Computed values

DFT-r2SCAN run on LaAl2Si2 (I4/mmm), neutral Al vacancy, 45-atom cell finished: electronic density of states near the Fermi level (within about 0.4 eV) = 0.418 states/eV per atom
r2SCAN+SOC run on Yb2CN2O2 (P-3m1), S substituting for N, 1 in 8 finished: electronic density of states near the Fermi level (within about 0.4 eV) = 2.604 states/eV per atom
DFT-r2SCAN run on YNiZn11 (P-1), neutral Ni-on-Zn antisite (next to 10 Zn), 26-atom cell finished: electronic density of states near the Fermi level (within about 0.4 eV) = 0.390 states/eV per atom
HSEsol run on TiNb5 (C2/m) finished: electronic density of states near the Fermi level (within about 0.4 eV) = 1.183 states/eV per atom
DFT-PBEsol run on MoAl5 (P6322), Bi_Mo center, 1 out of 8 finished: electronic density of states near the Fermi level (within about 0.4 eV) = 0.318 states/eV per atom
DFT (LDA) run on ZrW2MoSe8 (Pmm2) finished: electronic density of states near the Fermi level (within about 0.4 eV) = 0.325 states/eV per atom
rSCAN run on Mg4BC (P3m1) finished: electronic density of states near the Fermi level (within about 0.4 eV) = 0.268 states/eV per atom
DFT-r2SCAN run on MnFePt2Ni4 (Pmm2), neutral V_Mn center, supercell of 32 atoms finished: electronic density of states near the Fermi level (within about 0.4 eV) = 0.586 states/eV per atom, spin polarisation of the electronic states near the Fermi level = -40.28 %, net magnetic moment of the simulation cell (spin only) = 38.54 μ_B, largest atomic spin magnetic moment = 3.881 μ_B
DFT-PBEsol run on Pd7In3 (C2/m) (remark: doubtful: it relaxed to a cell whose proportions differ from the given one's by over 8%) finished: electronic density of states near the Fermi level (within about 0.4 eV) = 0.355 states/eV per atom
DFT-HSE06 run on Cu6ZnO8 (I4/mmm), Se_O center, 1 out of 16 finished: electronic density of states near the Fermi level (within about 0.4 eV) = 0.308 states/eV per atom
DFT-r2SCAN run on hcp Al (P63/mmc), Pt substituting for Al, 1 in 36 (remark: doubtful) finished: electronic density of states near the Fermi level (within about 0.4 eV) = 0.353 states/eV per atom
r2SCAN+SOC run on ordered Ca4LaY3Te7.5S0.5 (Cm) finished: electronic density of states near the Fermi level (within about 0.4 eV) = 0.430 states/eV per atom
DFT-HSE06 run on YZr2N3 (P-3m1) finished: electronic density of states near the Fermi level (within about 0.4 eV) = 0.241 states/eV per atom
PBEsol+D3(BJ)-ATM run on Au2Cu (I4/mmm), Ag_Au center, 1 out of 18 finished: electronic density of states near the Fermi level (within about 0.4 eV) = 0.275 states/eV per atom
HSE12s run on HfNbRh6 (P4/mmm), neutral V_Rh center (site 2 of 2), supercell of 32 atoms finished: electronic density of states near the Fermi level (within about 0.4 eV) = 0.523 states/eV per atom
vdW-DF2 run on Ag4CuIn (Cm) finished: electronic density of states near the Fermi level (within about 0.4 eV) = 0.281 states/eV per atom
r2SCAN+SOC run on La2RuSi (R3m) (remark: doubtful: the average over energy may be far from the value at the Fermi level itself, and can even change the other way) finished: electronic density of states near the Fermi level (within about 0.4 eV) = 0.995 states/eV per atom
r2SCAN+SOC run on Hf6NiSi2 (P-62m), Al_Si center, 1 out of 6 finished: electronic density of states near the Fermi level (within about 0.4 eV) = 0.786 states/eV per atom
PBEsol+D3 run on ordered Ge1.5Si1.5C (Pmm2), neutral V_Si center (site 2 of 3), supercell of 32 atoms finished: electronic density of states near the Fermi level (within about 0.4 eV) = 0.145 states/eV per atom
WC run on Ni2AlGe3 (C2221) finished: electronic density of states near the Fermi level (within about 0.4 eV) = 0.278 states/eV per atom
DFT-PBEsol run on HfIrCoIn (F-43m) finished: electronic density of states near the Fermi level (within about 0.4 eV) = 0.467 states/eV per atom, spin polarisation of the electronic states near the Fermi level = 22.72 %, largest atomic spin magnetic moment = 0.966 μ_B
DFT-r2SCAN run on MoIr6Rh (P-6m2), neutral Rh-on-Ir antisite (site 1 of 2), 24-atom cell finished: electronic density of states near the Fermi level (within about 0.4 eV) = 0.970 states/eV per atom
DFT-HSE06 run on La4NiGa3 (Pmm2), Zr_La center (9-fold site), 1 out of 16 finished: electronic density of states near the Fermi level (within about 0.4 eV) = 0.697 states/eV per atom
DFT-r2SCAN run on Pd7GaAs2 (I4/mmm), Pb_Ga center, 1 out of 5 finished: electronic density of states near the Fermi level (within about 0.4 eV) = 0.370 states/eV per atom